Calculations on the reaction IrO(Me-amd)* → IrO* + Me-amd* on Ir(111) (Me-amd: N,N'-dimethylacetamidinate) with harmonic transition-state theory on RPBE//rev-vdW-DF2 yield a log10 k_fwd (s⁻¹) at 200 °C of 11.4, a log10 k_fwd (s⁻¹) at 300 °C of 11.7, a log10 k_fwd (s⁻¹) at 400 °C of 11.8 and a log₁₀(k_−1/s⁻¹), reverse step, per site with θ = 1 for each reacting adsorbate, T = 300 °C of 5.3.

Calculations on the reaction AlCl3* → AlCl2* + Cl* on Rh(111) with harmonic transition-state theory on r2SCAN+rVV10//rev-vdW-DF2 (remark: the same calculation in rev-vdW-DF2 missed its lab check on barriers; the slab's lower magnetic state isn't used) yield a log10 k_fwd (s⁻¹) at 200 °C of 11.6, a log10 k_fwd (s⁻¹) at 300 °C of 11.8, a log10 k_fwd (s⁻¹) at 400 °C of 11.9, a log₁₀(k_−1/s⁻¹), reverse step, per site with θ = 1 for each reacting adsorbate, T = 300 °C of 9.5 and a log10 of the reaction probability per gas-surface collision at 300 °C of 0.0.